DFT results

We ran rVV10 on rhombohedral Au2TaSe in R-3m, No. 166 (remark: doubtful: it includes the strain energy of another functional's geometry) and found that its ΔEf is 0.3 eV/atom.
When triclinic C23H11F5Se2S2 in P-1, No. 2 is calculated with HSE06+D3(BJ), the ΔEf is -0.1 eV/atom.
We ran hybrid DFT (HSE06) on cubic TaCoCu4 in F-43m, No. 216 and found that its ΔEf is 0.3 eV/atom.
When tetragonal Ba4SbTe2Br in I4/mmm, No. 139 is calculated with WC, the ΔEf is -1.7 eV/atom.
When triclinic C12H14Cl2P2O8 in P-1, No. 2 is calculated with DFT (LDA) (remark: doubtful: it includes the strain energy of another functional's geometry), the ΔEf is -0.1 eV/atom.
We ran DFT (LDA) on YO2 in P42/mnm (remark: doubtful: it includes the strain energy of another functional's geometry) and found that its ΔEf is -2.8 eV/atom.
When monoclinic Au2HgSiS3Se in Cm, No. 8 is calculated with PET-OMat-S (machine-learned potential) (remark: doubtful: it relaxed to a cell whose proportions differ from the given one's by over 8%), the ΔEf is -0.2 eV/atom.
When cubic NaAc2OsSe6 in Fm-3m, No. 225 is calculated with DFT (PBEsol), the ΔEf is -0.9 eV/atom.
We ran hybrid DFT (HSE06) on monoclinic ReMoPBi3 in Cm, No. 8 and found that its ΔEf is 0.4 eV/atom.
When monoclinic WV2Ge2Si4 in C2/m, No. 12 is calculated with PET-MAD-S 1.6 (machine-learned potential), the ΔEf is -0.2 eV/atom.
We ran DFT (r2SCAN) on Co7Ga in I4/mmm (remark: doubtful) and found that its ΔEf is 0.0 eV/atom.
We ran DFT (PBEsol) on Cd3S2Se in R3m and found that its ΔEf is -0.6 eV/atom.
When Sn8TeO7 in Cm is calculated with SOGGA (remark: doubtful: it includes the strain energy of another functional's geometry), the ΔEf is -1.1 eV/atom.
We ran PET-OMAD-S (machine-learned potential) on WZr2Mo2C5 in R3m and found that its ΔEf is -0.3 eV/atom.
We ran MACE-MPA-0 (machine-learned potential) on CaLaRu4Ge4 in P4/mmm and found that its ΔEf is -0.6 eV/atom.
We ran MACE-MPA-0 (machine-learned potential) on monoclinic Pt6Mn5Cu in C2/m, No. 12 (remark: not the ground state) and found that its ΔEf is -0.3 eV/atom.
When KYFeCl6 in P312 is calculated with DFT (PBEsol), the ΔEf is -1.7 eV/atom.
When orthorhombic La3Ag2NiGa2Sn in Imm2, No. 44 is calculated with r2SCAN+rVV10, the ΔEf is -0.5 eV/atom.
When orthorhombic ordered Ta0.5Nb0.5B2 in Cmmm, No. 65 is calculated with N12 (remark: doubtful: it includes the strain energy of another functional's geometry), the ΔEf is -0.9 eV/atom.
We ran MACE-MPA-0+D3(BJ) (machine-learned potential) on Li2HfBr6 in P-31m and found that its ΔEf is -1.8 eV/atom.
When trigonal ordered W0.5Mo0.5Si2C3 in P3m1, No. 156 is calculated with vdW-DF2 (remark: doubtful: it includes the strain energy of another functional's geometry), the ΔEf is 0.1 eV/atom.
We ran hybrid DFT (HSE06) on Au2CuPbSe4 in I-42m and found that its ΔEf is -0.1 eV/atom.
When monoclinic lanthanum gadolinium oxide (LaGdO3) in P2/c, No. 13 is calculated with DFT (r2SCAN) (remark: doubtful: it includes the strain energy of another functional's geometry), the ΔEf is -3.7 eV/atom.
We ran PET-MAD-S 1.6 (machine-learned potential) on orthorhombic Cs2PdF3I in Amm2, No. 38 and found that its ΔEf is -2.1 eV/atom.
When cubic MnCo2Pb in Fm-3m, No. 225 is calculated with OFR2, the ΔEf is 0.2 eV/atom.
We ran MACE-MPA-0 (machine-learned potential) on Mg3Al2O6 in R3m and found that its ΔEf is -2.9 eV/atom.
When cubic LaIr3B in Pm-3m, No. 221 is calculated with mBEEF (remark: doubtful: it includes the strain energy of another functional's geometry), the ΔEf is -0.4 eV/atom.
We ran mBEEF on InGa2TeSe2 in P3m1 (remark: doubtful: it includes the strain energy of another functional's geometry) and found that its ΔEf is -0.5 eV/atom.
When trigonal Ni2Cu4Al9 in P-3m1, No. 164 is calculated with DFT (PBEsol), the ΔEf is -0.3 eV/atom.
When rhombohedral K3RbHgP2 in R3m, No. 160 is calculated with DFT (PBEsol), the ΔEf is -0.4 eV/atom.
We ran DFT (PBEsol) on monoclinic La2PdPtAl2N2 in P2_1/m, No. 11 and found that its ΔEf is -1.2 eV/atom.
We ran optB88-vdW on monoclinic Zr4N5 in C2/m, No. 12 (remark: doubtful: it includes the strain energy of another functional's geometry) and found that its ΔEf is -1.9 eV/atom.